At the RPBE level, C2HfN2Ti3 (space group No. 25) (remark: doubtful: it includes the strain energy of another functional's geometry) shows an E_f of -1.2 eV atom⁻¹.
At the PBEsol level, LaN8O6Si6Y3 (space group No. 8) shows a direction-averaged hole mass m_h (harmonic mean) of 1.394 m_e.
According to GFN1-xTB (tight binding), Sn3Si7 (space group R3m) (-0.75% biaxial strain in the (0001) plane) has a V/N of 25 Å³ per atom.
According to PBEsol, ordered SnS0.5Se0.5 (space group No. 123) has a V/N of 26 Å³ per atom.